First-principles data

| formula | symmetry | system | theory | result |
|---|---|---|---|---|
| AlLaLiSbO₆ | P312, no. 149 | - | DFT-r2SCAN | magnetization M 0.0 μ_B/atom |
| Ag₂S₃ | Fdd2, no. 43 | (131) surface | r2SCAN+rVV10 | E_surf 0.4 J/m² |
| minium (Pb₃O₄) | - | - | AMSET without the carriers' screening of phonons (r2SCAN's bands fitted to HSE06's, with spin-orbit coupling) | Fröhlich scattering fraction for holes in the impurity-free crystal at 900 K 98 %; p-type power factor anisotropy at 900 K (AMSET, best-axis peak over worst-axis value at the same doping) 1.2; peak thermoelectric power factor (PF) for holes along the most favorable axis calculated with AMSET at 900 K 3.4 μW/(cm K²); AMSET electrical conductivity at 900 K for a hole concentration of 10¹⁹ cm⁻³ 1 S/cm; AMSET carrier mobility at a p-type doping level of 10¹⁹ cm⁻³ and T = 900 K 1 cm² V⁻¹ s⁻¹ |
| TcIrMg₂O₆ | Pc, no. 7 | - | DFT-r2SCAN | elastic shear modulus 79 GPa; modulus of elasticity in tension 210 GPa |
| GaZn₂CuTe₄ | I4̄, no. 82 | - | DFT-r2SCAN | calculated energy band gap 0.9 eV |
| HfAl₂O₅ | Cmcm, no. 63 | - | harmonic phonons in HSE06 (as a correction to r2SCAN's) | lowest HSE06 optical phonon frequency at Γ (negative if imaginary) -40 cm⁻¹; maximum HSE06 phonon frequency at Γ (no NAC) 867 cm⁻¹; minimum phonon frequency over cell-doubling q-points from HSE06 (negative values denote imaginary frequencies) -127 cm⁻¹; HSE06 most negative phonon frequency (0 if no imaginary modes) -127 cm⁻¹; highest phonon frequency calculated with HSE06 934 cm⁻¹ |
| MoO₂H | Pmn2₁, no. 31 | temperature: 300 | Boltzmann equation in r2SCAN+U | mean phonon Γ/ω at 300 K (r2SCAN+U BTE) 0.55 %; wave-like tunneling fraction of the lattice thermal conductivity at 300 K from the Boltzmann transport equation with r2SCAN+U 0.27 % |
| MoBe₃N₄ | P4̄3m, no. 215 | temperature: 300 | DFT-HSE06 | BTE-predicted c-direction phonon thermal conductivity κ_ph at 300 K in HSE06 56.96 W/m-K; Δκ_L/κ_L from natural to isotopically pure composition (HSE06, 300 K) 9.0 % |